First-principles data

PBEsol predicts that the band of the O-H stretch of hydrogen-bonded OH bonded to Si (the 2nd highest in wavenumber of 3 such; one mode per cell) at the reacting site after the step O-H* + Si(nPr)(OMe)3 → O-Si(nPr)(OMe)2* + MeOH on (101) surface of α-cristobalite SiO2 with 4.9 Q³ silanols/nm² (1.6 nm² cell) (remark: the product may have lower forms) has a mean length of the bonds involved in the stretch of 0.990 Å. r²SCAN+rVV10 predicts that wurtzite Ga0.75Sc0.25N with 50% Al on the cation sublattice (stress-free, one quasi-random Al24Sc12Ga12N48 cell) (remark: not checked against measurements) has an open-circuit longitudinal sound velocity along the c axis of 8.52 km/s. r²SCAN+rVV10//rev-vdW-DF2 predicts that CH2NH2(ads) on Mo(321) (remark: the same calculation in rev-vdW-DF2 missed its lab check) has a formation energy w.r.t. CH4(g) + NH3(g) + H2(g) of -0.31 eV. RPBE//r²SCAN+rVV10 predicts that the reaction Sn (adatom) + In (top layer) → Sn (top layer) + In (adatom) (an adatom's exchange into the top layer) on clean InAs(110) surface (1.57 nm² cell) (remark: not checked against measurements) has a barrier height of 0.82 eV and a barrier for the reverse reaction of 1.46 eV. r²SCAN predicts that indium monophosphide (F-43m) (under a constant hydrostatic pressure of 4 GPa, in tension along [100], other stresses relaxed, stress and strain counted from the hydrostatic state) has an enthalpy change ΔH at a tensile strain of 1% of 0.5 meV per atom, an enthalpy change ΔH at a tensile strain of 2.5% of 2.9 meV per atom, an enthalpy change ΔH at a tensile strain of 5% of 12.0 meV per atom, an enthalpy change ΔH at a tensile strain of 7.5% of 27.7 meV per atom, an enthalpy change ΔH at a tensile strain of 10% of 50.4 meV per atom and an enthalpy change ΔH at a tensile strain of 12.5% of 80.3 meV per atom. rev-vdW-DF2 gives *NH3 → *NH2 + *H on Rh(111) predosed with chlorine to 4.0 atoms nm⁻² (1.01 nm² cell) a N-H separation at the saddle point for the dissociating bond of 1.44 Å, a magnitude of the imaginary vibrational wavenumber at the saddle point, slab kept rigid of 1130 cm-1, a Bader charge on the adsorbate in the transition state (net) of 0.00 e and a ZPE difference between transition state and initial state of -0.18 eV. ωB97M-V//r²SCAN+rVV10 predicts that the etch step *TiCl + *O + HF(g) + HF(g) → *TiCl-F + *O-H + HF(g) (HF splitting its H-F bond over TiCl and O, with a second HF as the proton's relay) on chlorinated rutile TiO2(110), with 2.6 terminal Cl and 2.6 bridging Cl per nm² (1.15 nm² cell) (remark: not checked against measurements; includes the strain of a crowded layer; no saddle was found; other bonds change too; sensitive to the slab's thickness; the barrier from the intact adsorbed state is unknown) has a max_(i<j) (Ej − Ei) along the reaction path, including desorption of 0.56 eV. r²SCAN gives an extra Be atom in amorphous Si3N4 (charge +2, Fermi level at mid-gap, mean over cells' lowest sites) (remark: not checked against measurements; a learned potential made the glass; the guest binds to a flaw of the glass in some cells) an insertion energy relative to bulk Be of -0.17 eV and a solution energy with a gas-phase Be atom as reference of -3.97 eV.